Calculated properties

## Ru2Rh2Co3 (space group R3m), (11-20) facet, 3.9 Å thick
vdW-DF2 results
computed band gap: 0.0 eV

## Mg2Ni3In (space group P63/mmc)
HSE12s results
computed band gap: 0.0 eV

## Fe3CoNi, (11-20)-oriented slab, thickness ≈ 7 Å
WC results
remark: not the ground state
computed band gap: 0.0 eV

## ZrSn2Se6 (space group P-31m)
SOGGA results
remark: doubtful: the gap is so narrow that the bands may be crossed or inverted
computed band gap: 0.1 eV

## ScZrAl (space group I4mm), (100) facet, 11.0 Å thick
HISS results
computed band gap: 0.0 eV

## Na4AgCl5 (space group R-3m), (11-20) facet, 7.9 Å thick
DFT-HSE06 results
computed band gap: 4.3 eV

## NiAlS2 (space group I-42d), (110) facet, 5.5 Å thick
PBEsol+DMFT results
computed band gap: 0.0 eV

## B2 DyAl, (110) facet, 5.0 Å thick
HSEsol results
computed band gap: 0.0 eV